At the LDA level, the (010) surface of TaNb2CN2 (space group Immm) (4.4 Å film) shows a calculated band gap Eg of 0.00 eV.

According to r2SCAN, substitutional tantalum on the molybdenum site (Ta_Mo) (next to 2 S, 1 Se and 3 Te) in a sheet of ordered MoSe₀.₂₅S₀.₇₅Te (substituted fraction x = 1/16) (remark: doubtful: it includes the strain energy of another functional's geometry) has a ΔE_sub of -0.54 eV.